Calculated properties

crystal & case & method & remark & result \\
\hline
the reaction Ni(acac)* → Ni* + acac* on Si-terminated NiSi2(111) & acac: acetylacetonate & harmonic transition-state theory on rev-vdW-DF2 & this method missed its lab check on barriers; the barrier may be far too high, as the path may not begin at the reactant's lowest pose; an earlier saddle may be higher & 200 °C forward rate constant, log10(k/s⁻¹) 6.2; 300 °C forward rate constant, log10(k/s⁻¹) 7.7; 400 °C forward rate constant, log10(k/s⁻¹) 8.7; log10 of the reverse rate constant in s⁻¹ at 300 °C, per site at unit coverages 7.9 \\
Cl-capped silicon (100)-(2×1) surface, one Cl on each atom of the dimers & reaction Cl* + Si2H6 → H* + SiH2(SiH3)Cl, 1.18 nm² cell & r²SCAN+rVV10 & this method missed its lab check on barriers; a lower, reacted state exists & energy barrier with respect to the adsorbed state 1.58 eV \\